crystal  symmetry  system  method  polarization-dependent reflectance difference (950 nm) [points]  mean absorption cross section per unit volume of a small sphere in water at wavelengths from 400 to 700 nm [μm² per μm³]  mean absorption cross section per unit volume of a small sphere in water at wavelengths from 700 to 1350 nm [μm² per μm³]  average interband ε2 from 800 to 2500 nm
trigonal Ag9Cu8Ga21O36  #164  wavelength: 950, thickness: 10  GGA-PBEsol  31  4.2  28.0  7.6